First-principles data

We ran HSE06 ΔSCF on r2SCAN+rVV10 geometries on an F atom (bonded to 2 In of the surface) of reacted SiF4 (split into F3Si (on O) and F (on In)) on bare (111) slab of bixbyite-phase In2O3 (coverage = 0.56/nm2) (remark: its lab check passed, but had no case like this; other products may be lower) and found that its core-level F 1s binding energy (from the vacuum level of the adsorbate-free surface, calibrated to one measured line) is 688.56 eV.
We ran PBEsol ΔSCF on r2SCAN geometries on a pair made of an Ag-on-Zn substitution and a Cl-on-S substitution in zinc-blende ZnS (charge 0, atom: Ag with 3 S at 2.44 Å and 1 Cl at 2.83 Å, part of the defect) (remark: such values missed their lab check, which had only other elements) and found that its core-level Ag 3d binding-energy shift (relative to Ag on Zn's site at charge -1) is 0.65 eV.
When Ir on Si's site in TiSi2 in Fddd (rich limits set by the pure elements or spontaneous vacancies, ignoring other compounds) is calculated with RPBE on r2SCAN geometries (remark: not checked against measurements), the solution energy (Ti-rich, Ir from bulk Ir) is 0.07 eV and the solution energy (Si-rich, Ir from bulk Ir) is 0.84 eV.
We ran DFT (r2SCAN) on diffusion of the interstitial H along the Σ3 (112)[1-10] symmetric tilt grain boundary in L12 Al3Sc (remark: not checked against measurements) and found that its segregation energy from the same defect in bulk Al3Sc (negative if bound) is -0.74 eV.
When Bi migration by the vacancy mechanism in Ta2N in P-31m (on Ta's site, paired with a vacancy of Ta, rich limits set by the pure elements or spontaneous vacancies, ignoring other compounds) is calculated with RPBE on r2SCAN geometries (remark: the same calculation in r2SCAN missed its lab check; diffusion in real samples may be far faster), the activation energy of diffusion with equilibrium vacancies (Ta-rich) is 4.87 eV and the activation energy of diffusion with equilibrium vacancies (N-rich) is 3.70 eV.
When a pair made of a B-on-Si substitution and a N-on-O substitution in hafnon (HfSiO4) (charge +3, spin 1/2, about C1 symmetry, nucleus: B with 4 O at 1.41 to 1.62 Å, part of the defect, 2.82 Å from the atom with the most spin) is calculated with r2SCAN on HSE06 geometries, the quadrupole coupling eQVzz/h of ¹¹B is -2.01 MHz and the net spin on the atom (in its Voronoi cell) is 0.000 electrons.
When a pair made of a B-on-Ga substitution and a H interstitial defect in ZB GaAs (-1 charge state, C_3v configuration) is calculated with HSE06 at r2SCAN's lattice, the bond length B-H (at the defect, 64-site cell, one k-point) is 1.208 Å.
We ran DFT (r2SCAN) on IrO2 in P42/mnm (rutile-type structure, in shear on (110) along [001], other stresses relaxed) and found that its strain normal to the plane (at 1.4% shear strain) is 0.0 %, its strain normal to the plane (at 3.5% shear strain) is 0.0 %, its strain normal to the plane (at 7% shear strain) is 0.1 %, its strain normal to the plane (at 10.5% shear strain) is 0.2 %, its strain normal to the plane (at 14% shear strain) is 0.3 % and its strain normal to the plane (at 17.5% shear strain) is 0.6 %.